w-Al0.67Sc0.33N with 12.5% Si and 4.17% compensating vacancies on the cation sublattice (zero external stress, random alloy modelled by one Al24Sc16Si6N48 SQS) was studied in r2SCAN+rVV10, where its V per cation equals 22.71 Å^3, its ratio of the c to the a lattice parameter equals 1.537 and its average internal cell parameter u, in units of c equals 0.3973.
Within r2SCAN with HSE06 band edges + a polaron self-interaction correction, a Hf atom occupying a Ge lattice site in alpha-quartz germanium dioxide in P3_121 (growth conditions chosen to minimise the dopant's formation energy, chemical potentials of -6.41 eV (Hf) and 0 eV (Ge) referenced to the elements) (remark: not checked against measurements) is found to have a formation energy at the VBM for charge state +1 of 0.56 eV.
Within CCSD(T)//PBE0-D3(BJ), the gas-phase reaction TeMeCl → TeCl + Me (remark: spin-orbit coupling is treated only roughly) is found to have a BDE at 298 K of 220.9 kJ/mol.
an α-In2Se3-type monolayer of Ga2S3 in its polar form (the polar form is taken with its fourfold metal below and sixfold above, in an applied vertical field D/ε0, positive upward, atoms held fixed) was studied in LDA (remark: not checked against measurements), where its clamped-ion out-of-plane polarizability per unit area over ε_0 (derivative of the potential step with respect to the field) equals 7.48 Å.